First-principles data

Crystal & System & Method & Remark & Result \\
\hline
amorphous La2O3 & Al on La's site, mean over sites, Fermi level at the valence band's top, against fcc Al and double hcp La & r²SCAN & the same calculation in HSE06 failed its lab check; a learned potential made the glass & formation energy in charge state +1 0.77 eV; formation energy in charge state 0 0.87 eV; formation energy in charge state -1 4.18 eV \\
amorphous Al2O3 & interstitial Ni, mean over sites, Fermi level at the valence band's top, against fcc Ni & r²SCAN & the same calculation in HSE06 failed its lab check; a learned potential made the glass & formation energy in charge state +3 -1.08 eV; formation energy in charge state +2 -1.64 eV; formation energy in charge state +1 0.08 eV; formation energy in charge state 0 3.16 eV \\
amorphous AlN & S on N's site, mean over sites, Fermi level at the valence band's top, against orthorhombic S8 and N2 molecules & r²SCAN & the same calculation in HSE06 failed its lab check in oxides; a learned potential made the glass & formation energy in charge state +2 0.24 eV; formation energy in charge state +1 -0.05 eV; formation energy in charge state 0 2.23 eV; formation energy in charge state -1 4.60 eV \\
amorphous O₀.₅₇₁₄In₀.₁₄₂₉Ga₀.₁₄₂₉Zn₀.₁₄₂₉ & Na interstitial (Naᵢ), averaged over sites, E_F = E_VBM, μ_Na from bcc Na & r²SCAN & the same calculation in HSE06 failed its lab check; a learned potential made the glass & formation energy in charge state +1 -3.15 eV \\
a-O₇₁.₄₃Ta₂₈.₅₇ & Fe in an interstitial position (Feᵢ), average over sites, Fermi level at the valence band maximum, chemical potential of Fe set to bcc metal & r²SCAN & the same calculation in HSE06 failed its lab check; a learned potential made the glass & formation energy in charge state +4 -6.19 eV; formation energy in charge state +3 -6.04 eV; formation energy in charge state +2 -4.43 eV; formation energy in charge state +1 -1.26 eV; formation energy in charge state 0 2.40 eV \\
amorphous Ga2O3 & N on O's site, mean over sites, Fermi level at the valence band's top, against N2 molecules and O2 molecules & r²SCAN & the same calculation in HSE06 failed its lab check; a learned potential made the glass & formation energy in charge state +1 3.85 eV; formation energy in charge state 0 4.65 eV; formation energy in charge state -1 5.78 eV \\